Calculated properties

Compound, Symmetry, Method, Formation enthalpy [eV per atom]
TaNi, P4/nmm, DFT (r2SCAN), -0.24